compound & symmetry & functional & reflectance (450 nm) [%] & reflectance (550 nm) [%] & reflectance (633 nm) [%] & reflectance (650 nm) [%] \\
\hline
CsMn(CN)$_3$ & Fm-3m, no. 225 & r2SCAN meta-GGA & 11 & 8 & 5 & 4 \\
SrAuZn$_2$In & I4mm, no. 107 & r2SCAN meta-GGA & 66 & 68 & 70 & 69 \\
BaCo2Ga9 & P6/mmm & r2SCAN meta-GGA & 57 & 61 & 63 & 63 \\
NbRhIrGa & I-4m2, no. 119 & r2SCAN meta-GGA & 56 & 53 & 52 & 52 \\
Au$_2$InSn$_3$ & Ibam, no. 72 & r2SCAN meta-GGA & 68 & 69 & 72 & 74 \\
La$_2$In$_8$Al & P4/mmm, no. 123 & r2SCAN meta-GGA & 65 & 71 & 74 & 74 \\
WMoNi$_2$ & Pm, no. 6 & r2SCAN meta-GGA & 58 & 59 & 58 & 58 \\
HfZrSb & P4/nmm, no. 129 & r2SCAN meta-GGA & 51 & 51 & 52 & 51 \\
SrMg$_6$Zn$_6$ & Immm, no. 71 & r2SCAN meta-GGA & 79 & 79 & 80 & 80 \\
Y7Pt2S2 & Imm2 & r2SCAN meta-GGA & 35 & 45 & 46 & 47 \\
Sr$_2$Rh$_3$Pt & R-3m, no. 166 & r2SCAN meta-GGA & 52 & 65 & 69 & 70 \\
Pt$_{12}$Cu$_3$Al & P4/mmm, no. 123 & r2SCAN meta-GGA & 64 & 70 & 73 & 73 \\
IrPdSi & Pnma, no. 62 & r2SCAN meta-GGA & 48 & 52 & 53 & 53 \\
Sc$_2$Cu$_5$Zn$_{12}$ & R-3m, no. 166 & r2SCAN meta-GGA & 39 & 54 & 64 & 65 \\
Y$_2$HfRh$_3$ & P-3m1, no. 164 & r2SCAN meta-GGA & 34 & 42 & 49 & 49 \\
HfZrAu6 & C2/m & r2SCAN meta-GGA & 38 & 46 & 54 & 55 \\
Rh$_4$IrZn & Pmmm, no. 47 & r2SCAN meta-GGA & 73 & 78 & 80 & 80 \\
Y$_2$TiGaN & P4/mmm, no. 123 & r2SCAN meta-GGA & 49 & 50 & 52 & 53 \\
PtZn$_2$Ga & C2/m, no. 12 & r2SCAN meta-GGA & 54 & 52 & 51 & 51 \\
V4Cr3Al & P4/mmm & r2SCAN meta-GGA & 60 & 56 & 54 & 53 \\
Nb5ZnB2 & I4/mcm & r2SCAN meta-GGA & 53 & 52 & 55 & 56 \\
Mg$_4$Pd$_2$InAl & P-6m2, no. 187 & r2SCAN meta-GGA & 50 & 59 & 63 & 63 \\
CaAl$_2$Si$_2$ & P6$_3$/mmc, no. 194 & r2SCAN meta-GGA & 50 & 45 & 42 & 41 \\
Li2ZnGa & F-43m & r2SCAN meta-GGA & 34 & 36 & 84 & 86 \\
Sc$_2$MgGeC & P4/mmm, no. 123 & r2SCAN meta-GGA & 49 & 49 & 46 & 45 \\
Ni$_5$GaP & P4/mmm, no. 123 & r2SCAN meta-GGA & 55 & 61 & 63 & 64 \\
Pd$_2$AuZn$_4$ & I4/mmm, no. 139 & r2SCAN meta-GGA & 52 & 76 & 81 & 81 \\
MgAu7 & Fm-3m & r2SCAN meta-GGA & 46 & 61 & 87 & 88 \\
BaMg2AuGe & I4mm & r2SCAN meta-GGA & 54 & 57 & 56 & 54 \\
Ca3Rh & Cmcm & r2SCAN+rVV10 & 49 & 54 & 56 & 57 \\
Sc$_4$ZrN$_4$ & I4/m, no. 87 & r2SCAN meta-GGA & 19 & 27 & 43 & 44 \\
Cu$_3$MnO$_6$ & Cmmm, no. 65 & r2SCAN+U & 40 & 38 & 37 & 37 \\